When RuY [P63/mmc] is calculated with r2SCAN meta-GGA, the dNN(Ru–Ru) is 2.39 angstrom and the NN Y–Ru separation is 2.97 angstrom.

We ran r2SCAN meta-GGA on SnFe2 [Pnma] and found that its per-atom electron population of the occupied Fe(3d) states is 6.8, its centre of gravity of the occupied Fe 3d states with respect to the Fermi energy is -2.84 eV, its per-atom electron population of the occupied Sn(5s) states is 1.5, its centre of gravity of the occupied Sn 5s states with respect to the Fermi energy is -8.35 eV, its per-atom electron population of the occupied Sn(5p) states is 3.1 and its centre of gravity of the occupied Sn 5p states with respect to the Fermi energy is -4.16 eV.

We ran r2SCAN meta-GGA on the 99Ru Mössbauer spectrum of CuMnRuO6 [C2/c] and found that its δ(Ru) relative to metallic Ru is 0.21 mm/s, its Ru quadrupole coupling constant is -0.41 mm/s, its EFG tensor eigenvalue Vzz for Ru is -5.28 ×10²¹ V/m² and its EFG asymmetry parameter η at the Ru site is 0.02.

When Y2Zn2Ge3 [Cmcm] is calculated with r2SCAN meta-GGA, the imaginary part of the interband dielectric function at 0.5 eV is 47, the imaginary part of the interband dielectric function at 0.75 eV is 40, the imaginary part of the interband dielectric function at 1 eV is 46, the imaginary part of the interband dielectric function at 1.25 eV is 38, the imaginary part of the interband dielectric function at 1.5 eV is 30 and the imaginary part of the interband dielectric function at 2 eV is 19.

We ran r2SCAN meta-GGA on Gd2MoO12Se3 [P-1] and found that its maximum spin moment within an atomic sphere is 6.88 μ_B.

When HfAsO4F [C2/m] is calculated with r2SCAN meta-GGA, the formation energy from the elements is -2.63 eV per atom.

When C6H14N4O8S2 [Cc] is calculated with r2SCAN+rVV10 shifted to the HSE06 gap, the refractive index n for 589 nm light polarised almost normal to the a–b plane is 1.60, the index of refraction at 3° to the a-axis for a wavelength of 589 nm is 1.79 and the RI at 589 nm (along b) is 1.81.

We ran r2SCAN meta-GGA on Ga6CuNi5 [Cmmm] and found that its avg. Im ε_inter for λ from 800 to 2500 nm is 8.9.

When TlHg2AlBr4 [P1] is calculated with r2SCAN + spin-orbit coupling, the spin splitting of the valence band is 7 meV, the valence-band spin-splitting coefficient α is 0.11 eV Å and the conduction-band spin splitting Δc is 110 meV.

When Al6Rh5 [Immm] is calculated with r2SCAN meta-GGA, the NN Rh–Al separation is 2.54 angstrom.

When Th2LiNa3Se6 [C2/m] is calculated with HSE06 hybrid DFT, the calculated minimum direct energy gap is 3.11 eV, the calculated energy gap including spin-orbit interaction is 3.05 eV and the calculated spin-orbit-corrected direct band-gap energy is 3.07 eV.

When CaTiWO6 [P-31c] is calculated with r2SCAN meta-GGA, the energy above the convex hull is 52 meV atom⁻¹, the cohesive energy is 6.50 eV per atom, the mass density is 5.38 g/cm³ and the formation energy E_f calculated with spin–orbit coupling (SOC) is -2.968 eV per atom.

We ran r2SCAN+rVV10 on Ga2CoSe4 [P-3m1] and found that its per-atom electron population of the occupied Co(3d) states is 7.8, its centre of gravity of the occupied Co 3d states with respect to the Fermi energy is -1.45 eV, its per-atom electron population of the occupied Ga(4s) states is 1.1, its centre of gravity of the occupied Ga 4s states with respect to the Fermi energy is -8.24 eV, its per-atom electron population of the occupied Ga(4p) states is 1.7 and its per-atom electron population of the occupied Se(4p) states is 4.4.

When Ba2Sr3Sb4 [P21/c] is calculated with r2SCAN+rVV10, the electron effective mass along b is 0.52 m0, the electron mass 5° off the c-axis is 0.73 m0 and the me* (5° from a*) is 5.8 m0.

When Au3AgBa4 [Pmm2] is calculated with r2SCAN meta-GGA, the unscreened Drude plasma frequency ħω_p is 3.78 eV, the lowest unscreened intraband plasma energy over electric-field directions is 2.90 eV, the energy of the lowest plasmon mode is 7.20 eV, the localised surface plasmon Q factor (−ε1/ε2) for 633 nm light is 0.57, the αs (opaque sample) is 46 % and the visible light transmittance of a 10 nm film is 54 %.

We ran r2SCAN meta-GGA on SnAuTi [P63mc] and found that its D(EF) with spin-orbit interaction is 0.32 per eV per atom.